DFT results

Q: What does HSE06 give for O vacancy with added N near the amorphous SiO2/amorphous InGaZnO4 interface (3.3 Å into the a-InGaZnO4 from interface 1) (remark: one site in one model; a metastable level; the glass itself may hold the carrier; the passivant doesn't stay bonded at the defect; includes a wider rearrangement of the stack; an unsure charge correction; its depth differs with its charge; this method missed its lab check)?
A: The thermodynamic transition level ε(+4/+3) relative to the valence band maximum of amorphous InGaZnO4 is 2.44 eV.

Q: What does LAK ΔSCF on r2SCAN geometries give for amorphous InZnO_x (In/Zn = 1/3) (pristine structure from quench run 2) (remark: such values missed their lab check; a learned potential made the glass)?
A: The Δ(ΔBE) vs. crystalline In2O3 (mean O 1s BE minus mean In 3d BE) is -0.02 eV and the Δ(ΔBE) vs. crystalline ZnO (mean O 1s BE minus mean Zn 2p BE) is -0.44 eV.

Task: estimate the HSE06 result for a gallium–oxygen divacancy in monoclinic gallium(III) oxide (energetically preferred configuration in each charge state) (remark: the supercell may bias an open shell's anisotropy; not checked against measurements).
Answer: formation energy sensitivity to equibiaxial tensile strain in the (001) plane for the defect with charge 0, ∂E_form/∂ε 143 meV/% and dE_f/dε (uniaxial stress ∥ [100], tensile ε > 0, q = 0) 28 meV/%

Q: What does transition-state theory on r2SCAN+rVV10 give for the reaction SiMe2Cl2 → SiMe2Cl* + Cl* (SiMe2Cl2 = dichlorodimethylsilane) on bare TiN(100) slab (1.16 nm² supercell, gas pressure 10 Pa) (remark: this method missed its lab check on sticking probabilities; a lower path may exist; the product can fall back, so it assumes a further step that takes 1 s)?
A: The log10 of net reaction events per site per second at 150 °C, disregarding competing reactions is 2.0, the log10 of net reaction events per site per second at 250 °C, disregarding competing reactions is 1.6, the log10 of net reaction events per site per second at 350 °C, disregarding competing reactions is 0.0 and the log10 of net reaction events per site per second at 450 °C, disregarding competing reactions is -1.8.